Computed values

* AgZrCl6 [C2/m]: r²SCAN+rVV10 computed minimum direct band gap 0.69 eV
* BaIn2Te4 [I4/m]: DFT-HSE06 computed minimum direct band gap 2.38 eV, computed band gap including spin-orbit coupling 1.34 eV, computed minimum direct band gap with spin-orbit coupling 2.24 eV
* Fr2RaP2O6 [R-3m]: DFT-r2SCAN computed minimum direct band gap 5.07 eV, computed band gap including spin-orbit coupling 4.65 eV, computed minimum direct band gap with spin-orbit coupling 5.06 eV
* SrTiRuO6 [P2]: DFT-HSE06 computed minimum direct band gap 0.50 eV
* MoP<sub>5</sub>O<sub>15</sub> [P2<sub>1</sub>/m]: DFT-HSE06 computed minimum direct band gap 1.03 eV
* C<sub>10</sub>H<sub>7</sub>Br<sub>5</sub>O [P-1]: DFT-HSE06 computed minimum direct band gap 4.27 eV, computed band gap including spin-orbit coupling 4.17 eV
* Rb2MnTeO6 [P-31c]: DFT-HSE06 computed minimum direct band gap 3.89 eV, computed band gap including spin-orbit coupling 3.87 eV
* Cs<sub>5</sub>AuBi<sub>2</sub> [R-3m]: DFT-HSE06 computed minimum direct band gap 1.57 eV, computed band gap including spin-orbit coupling 0.84 eV, computed minimum direct band gap with spin-orbit coupling 1.18 eV
* SrCa<sub>4</sub>Se<sub>5</sub> [C2/m]: DFT-HSE06 computed minimum direct band gap 3.56 eV, computed band gap including spin-orbit coupling 2.83 eV, computed minimum direct band gap with spin-orbit coupling 3.44 eV
* MnTcO<sub>4</sub>F [C2/m]: DFT-HSE06 computed minimum direct band gap 2.24 eV
* Cs<sub>5</sub>Ga<sub>3</sub>Se<sub>7</sub> [C2/m]: DFT-HSE06 computed minimum direct band gap 3.25 eV, computed band gap including spin-orbit coupling 3.22 eV
* CeCuF<sub>5</sub> [C2/c]: DFT-HSE06 computed minimum direct band gap 4.11 eV
* K<sub>2</sub>HI<sub>2</sub>O<sub>6</sub>Cl [Pca2<sub>1</sub>]: DFT-HSE06 computed minimum direct band gap 4.29 eV, computed band gap including spin-orbit coupling 4.22 eV, computed minimum direct band gap with spin-orbit coupling 4.22 eV
* KCmGeS<sub>4</sub> [P2<sub>1</sub>]: DFT-HSE06 computed minimum direct band gap 3.54 eV, computed band gap including spin-orbit coupling 3.36 eV
* KLuZnS<sub>3</sub> [Cmcm]: DFT-HSE06 computed minimum direct band gap 3.83 eV, computed band gap including spin-orbit coupling 3.71 eV
* Mg<sub>3</sub>AsN [P4/mbm]: DFT-HSE06 computed minimum direct band gap 2.25 eV, computed band gap including spin-orbit coupling 2.19 eV
* Sr2MnMoO6 [I4/m]: DFT-HSE06 computed minimum direct band gap 1.51 eV
* PuHCl<sub>4</sub> [P-1]: r²SCAN+rVV10 computed minimum direct band gap 0.95 eV, computed band gap including spin-orbit coupling 0.79 eV
* NaTlCeF<sub>6</sub> [P-31c]: DFT-HSE06 computed minimum direct band gap 3.41 eV, computed band gap including spin-orbit coupling 3.32 eV, computed minimum direct band gap with spin-orbit coupling 3.32 eV
* Ca2TiO4 [Fddd]: DFT-r2SCAN computed minimum direct band gap 4.28 eV
* CaBiF<sub>5</sub> [C2/c]: DFT-HSE06 computed minimum direct band gap 5.24 eV, computed band gap including spin-orbit coupling 4.66 eV, computed minimum direct band gap with spin-orbit coupling 4.66 eV
* Na<sub>2</sub>NiCoF<sub>6</sub> [P2<sub>1</sub>/c]: DFT-HSE06 computed minimum direct band gap 5.15 eV
* Fr<sub>2</sub>NiVS<sub>4</sub> [Fddd]: DFT-HSE06 computed minimum direct band gap 1.96 eV, computed band gap including spin-orbit coupling 1.91 eV
* BaSn(SO<sub>4</sub>)<sub>2</sub> [P-3]: DFT-HSE06 computed minimum direct band gap 5.16 eV, computed band gap including spin-orbit coupling 5.05 eV, computed minimum direct band gap with spin-orbit coupling 5.10 eV
* CaRh<sub>2</sub>P<sub>2</sub> [P3<sub>2</sub>21]: DFT-r2SCAN computed minimum direct band gap 0.39 eV
* Li<sub>3</sub>CeY<sub>2</sub>Se<sub>6</sub> [C2/m]: DFT-HSE06 computed minimum direct band gap 2.87 eV
* Sr<sub>3</sub>Co<sub>2</sub>TaO<sub>9</sub> [C2]: r²SCAN+U computed minimum direct band gap 0.47 eV, computed band gap including spin-orbit coupling 0.41 eV
* NaZnPOS<sub>3</sub> [P1]: DFT-HSE06 computed minimum direct band gap 4.55 eV, computed band gap including spin-orbit coupling 4.40 eV
* Cs2PbMnF6 [Fm-3m]: DFT-HSE06 computed minimum direct band gap 5.02 eV, computed band gap including spin-orbit coupling 4.05 eV
* Ac<sub>2</sub>UO<sub>6</sub> [Immm]: DFT-HSE06 computed minimum direct band gap 3.19 eV, computed band gap including spin-orbit coupling 2.90 eV, computed minimum direct band gap with spin-orbit coupling 3.00 eV
* Ga2UBr8 [C2/m]: DFT-HSE06 computed minimum direct band gap 2.51 eV
* PON<sub>9</sub> [P2<sub>1</sub>/c]: DFT-HSE06 computed minimum direct band gap 5.43 eV, computed band gap including spin-orbit coupling 5.42 eV